Compound; System; Theory; Remark; Result
hcp Ru(11-20) with 7.5 C atoms per nm², deposited at random and annealed; mean of 2 samples, 80 Å² surface cell; r²SCAN; -; mean Ru-C bond length at the interface with the substrate, added-atom bonds only 2.08 Å
amorphous InGaZnO4 (a-InGaZnO4); "In atom (bonded to 6 O; 3.65 Å from the defect) at an O vacancy holding one H (charge -1; as H on metal; the missing O was bonded to 1 In, 1 Ga and 2 Zn; nearest metals Ga at 1.7 Å, Zn at 2.0 Å, Zn at 2.4 Å, In at 3.1 Å and Ga at 3.2 Å)"; r²SCAN; "such values missed their lab check, which had only other elements; a learned potential made the glass; it may ionize in a larger cell; metals trap two of the electrons, and in HSE06 such forms are almost never as stable as charge +1"; "¹¹⁵In nuclear quadrupole coupling constant (C_Q) 183 MHz; η (EFG) 0.66"
BCl3 adsorbed on α-cristobalite SiO2(101) with 2.4 OSiMe3 and 2.4 OH per nm²; coverage 0.61 per nm², intact; ωB97M-V//r2SCAN+rVV10; "not checked against measurements; distant slab atoms move, so it may depend on the cell's size; one of several forms of this termination; at best metastable, as a reacted form is lower in r2SCAN+rVV10"; E_ads (negative for stable adsorption) -0.67 eV
amorphous Al2O3 with 7.2 OH per nm²; "trimethylaluminium adsorbed on a full inhibitor layer of acetic acid (bound by AcOH + OH* → C2H3O2* + H2O; 5.4 per nm²), 1.11 nm² cell, gas at 10 Pa"; transition-state theory on r2SCAN+rVV10; "not checked against measurements; one patch of a glass that a learned potential made; the reference layer relaxed to a lower form; the slab has a lower form; with estimated vibrations"; base-10 logarithm of the equilibrium fractional coverage of the intact adsorbate at 250 °C, without reactions -1.9